Computed values

Task: estimate the HSE06 with spin–orbit coupling result for the Si$_{0.75}$Ge$_{0.25}$/Si$_{0.90625}$Ge$_{0.09375}$ interface, (001) orientation, at the in-plane lattice constant of Si.
Answer: band offset CBM(Si$_{0.90625}$Ge$_{0.09375}$) − CBM(Si$_{0.75}$Ge$_{0.25}$) -0.0529 eV, band offset VBM(Si$_{0.75}$Ge$_{0.25}$) − VBM(Si$_{0.90625}$Ge$_{0.09375}$) 0.163 eV, computed band gap E$_{g}$ of Si$_{0.75}$Ge$_{0.25}$ 0.935 eV and computed band gap E$_{g}$ of Si$_{0.90625}$Ge$_{0.09375}$ 1.05 eV

Task: estimate the HSE06 with spin–orbit coupling result for In0.4375Ga0.5625P0.1875Sb0.8125/In0.75Ga0.25As0.5625Sb0.4375 on In0.1875Ga0.8125Sb(001).
Answer: band offset CBM(In$_{0.75}$Ga$_{0.25}$As$_{0.5625}$Sb$_{0.4375}$) − CBM(In$_{0.4375}$Ga$_{0.5625}$P$_{0.1875}$Sb$_{0.8125}$) -0.394 eV, band offset VBM(In$_{0.4375}$Ga$_{0.5625}$P$_{0.1875}$Sb$_{0.8125}$) − VBM(In$_{0.75}$Ga$_{0.25}$As$_{0.5625}$Sb$_{0.4375}$) 0.188 eV, computed band gap E$_{g}$ of In$_{0.4375}$Ga$_{0.5625}$P$_{0.1875}$Sb$_{0.8125}$ 0.325 eV and computed band gap E$_{g}$ of In$_{0.75}$Ga$_{0.25}$As$_{0.5625}$Sb$_{0.4375}$ 0.119 eV

Task: estimate the HSE06 with spin–orbit coupling result for In0.1875Al0.125Ga0.6875As/Al0.8125Ga0.1875As0.8125Sb0.1875 on GaAs(001).
Answer: band offset CBM(Al$_{0.8125}$Ga$_{0.1875}$As$_{0.8125}$Sb$_{0.1875}$) − CBM(In$_{0.1875}$Al$_{0.125}$Ga$_{0.6875}$As) 0.164 eV, band offset VBM(In$_{0.1875}$Al$_{0.125}$Ga$_{0.6875}$As) − VBM(Al$_{0.8125}$Ga$_{0.1875}$As$_{0.8125}$Sb$_{0.1875}$) 0.133 eV, computed band gap E$_{g}$ of In$_{0.1875}$Al$_{0.125}$Ga$_{0.6875}$As 1.23 eV and computed band gap E$_{g}$ of Al$_{0.8125}$Ga$_{0.1875}$As$_{0.8125}$Sb$_{0.1875}$ 1.53 eV

Task: estimate the HSE06 with spin–orbit coupling result for the MgS$_{0.1875}$Se$_{0.8125}$/Hg$_{0.5625}$Zn$_{0.4375}$S$_{0.8125}$Te$_{0.1875}$ interface, (001) orientation, at the in-plane lattice constant of InP.
Answer: band offset CBM(Hg$_{0.5625}$Zn$_{0.4375}$S$_{0.8125}$Te$_{0.1875}$) − CBM(MgS$_{0.1875}$Se$_{0.8125}$) -1.58 eV, band offset VBM(MgS$_{0.1875}$Se$_{0.8125}$) − VBM(Hg$_{0.5625}$Zn$_{0.4375}$S$_{0.8125}$Te$_{0.1875}$) -1.08 eV, computed band gap E$_{g}$ of MgS$_{0.1875}$Se$_{0.8125}$ 3.61 eV and computed band gap E$_{g}$ of Hg$_{0.5625}$Zn$_{0.4375}$S$_{0.8125}$Te$_{0.1875}$ 0.953 eV